Simulation summary

* CoGa$_2$Al$_6$ (space group Immm, no. 71): LDA DOS within ~0.2 eV of E$_F$ 0.272 states/eV per atom